crystal & space group & system & functional & energy relative to the unstrained cell [meV/atom] & mean in-plane stress, positive in tension [GPa] \\
\hline
YSc2AlN4 & C2/m & +2% (100) biaxial strain & PET-OMat-S (machine-learned potential) & 11.29 & 7.411 \\